KFe12Sn6 (space group P-31m) was studied in r2SCAN, where its density equals 6.84 g/cm^3, its E_hull (compound itself excluded from the hull) equals 143 meV atom⁻¹, its cohesive energy per atom equals 3.92 eV atom⁻¹ and its density of states at the Fermi level equals 0.63 per eV per atom.
Within r2SCAN, CsCu6 (space group P-3m1) (without spin polarization) is found to have a density of 5.05 g/cm^3, a cohesive energy per atom of 3.29 eV atom⁻¹ and a density of states at the Fermi level of 0.463 per eV per atom.
Y3S4 (space group I4/mmm) was studied in r2SCAN, where its density equals 3.95 g/cm^3, its E_hull (compound itself excluded from the hull) equals 37 meV atom⁻¹, its cohesive energy per atom equals 5.80 eV atom⁻¹ and its density of states at the Fermi level equals 0.23 per eV per atom.
Within r2SCAN, Hf2MnCo3 (space group R-3m) is found to have a density of 11.60 g/cm^3, an E_hull (compound itself excluded from the hull) of 72 meV atom⁻¹, a cohesive energy per atom of 5.31 eV atom⁻¹ and a density of states at the Fermi level of 0.58 per eV per atom.
zinc pyroarsenate (space group C2/c) was studied in r2SCAN, where its density equals 4.79 g/cm^3, its E_hull (compound itself excluded from the hull) equals 1 meV atom⁻¹ and its cohesive energy per atom equals 4.08 eV atom⁻¹.
YPt2Ga (space group P63/mmc) was studied in r2SCAN, where its density equals 12.21 g/cm^3, its E_hull (compound itself excluded from the hull) equals 19 meV atom⁻¹, its cohesive energy per atom equals 5.71 eV atom⁻¹ and its density of states at the Fermi level equals 0.49 per eV per atom.
Within r²SCAN+rVV10, La2RuIr3 (space group P-3m1) is found to have a density of 14.07 g/cm^3, an E_hull (compound itself excluded from the hull) of 30 meV atom⁻¹, a cohesive energy per atom of 6.93 eV atom⁻¹ and a density of states at the Fermi level of 0.74 per eV per atom.
Ti8SnGe16O47 (space group P1) was studied in HSE06, where its density equals 4.27 g/cm^3.